Calculated properties

1. ThCoGe in P6_3/mmc: r²SCAN magnetization μ_0M (r2SCAN) 0.15 T